Calculated properties

When CuC₂NH₂Br (space group P-1) is calculated with r2SCAN+rVV10, the distance between the nearest carbon and hydrogen atoms is 1.08 Å, the distance between the nearest carbon and nitrogen atoms is 1.34 Å, the distance between the nearest copper and nitrogen atoms is 1.97 Å and the distance between the nearest copper and bromine atoms is 2.48 Å.
When BaEuAl4O8 (space group P-31m) is calculated with r²SCAN, the distance between the nearest aluminum and oxygen atoms is 1.75 Å, the distance between the nearest europium and oxygen atoms is 2.54 Å and the distance between the nearest barium and oxygen atoms is 2.97 Å.
When ordered Na₁.₅Li₀.₅PaTe₃ (space group C2/m) is calculated with r2SCAN+rVV10, the distance between the nearest protactinium and tellurium atoms is 3.08 Å, the distance between the nearest lithium and tellurium atoms is 3.11 Å and the distance between the nearest sodium and tellurium atoms is 3.19 Å.
We ran r²SCAN on Ba₄MgPu₃O₁₂ (space group C2/m) and found that its distance between the nearest plutonium and oxygen atoms is 2.08 Å, its distance between the nearest magnesium and oxygen atoms is 2.15 Å and its distance between the nearest barium and oxygen atoms is 2.74 Å.